Computed values

1. CaLa2CSn (#123), neutral native La interstitial, 30-atom cell, from the pure elements: PBEsol defect formation energy 3.3 eV
2. Al6P3AsSb2 (#156), neutral P-on-Al antisite (site 1 of 6), 48-atom cell, from the pure elements: r2SCAN defect formation energy 1.7 eV
3. Ta3Zr2C5 (#139), neutral Ta vacancy (site 2 of 2), 50-atom cell, from the pure elements: PBEsol defect formation energy 4.6 eV
4. Rb2CoNi2S4 (Fmmm), neutral Co-on-Ni antisite, 36-atom cell, from the pure elements: HSE06 defect formation energy 0.2 eV
5. AgPdZrMg (#216), neutral Ag-on-Zr antisite, 32-atom cell, from the pure elements: PBEsol defect formation energy 0.8 eV
6. NiPd3Pt4 (#12), neutral Pt vacancy (next to 3 Ni, 5 Pd and 4 Pt), 32-atom cell, from the pure elements: PBEsol defect formation energy 1.5 eV
7. AgFr2F6 (#225), neutral Ag vacancy, 36-atom cell, from the pure elements: HSE06 (remark: doubtful: it includes the strain energy of another functional's geometry) defect formation energy 6.5 eV
8. Zn2NbTi9 (#123), neutral Ti vacancy (site 2 of 4), 24-atom cell, from the pure elements: r2SCAN defect formation energy 2.2 eV
9. K2YSbTe4 (P2/m), neutral Y vacancy, 32-atom cell, from the pure elements: HSE06 (remark: doubtful: it includes the strain energy of another functional's geometry) defect formation energy 7.7 eV
10. Sn5Cu3Au3Pd (#8), neutral Cu vacancy (next to 1 Au, 1 Cu, 1 Pd and 5 Sn), 36-atom cell, from the pure elements: HSE06 (remark: doubtful: it includes the strain energy of another functional's geometry) defect formation energy 0.5 eV
11. In3AuBa (#107), neutral Ba-on-In antisite (4-fold site), 25-atom cell, from the pure elements: HSE06 (remark: doubtful: it includes the strain energy of another functional's geometry) defect formation energy 0.7 eV
12. SnSi6C7 (R3), neutral Si vacancy (site 2 of 2), 28-atom cell, from the pure elements: WC (remark: doubtful: it includes the strain energy of another functional's geometry) defect formation energy 8.0 eV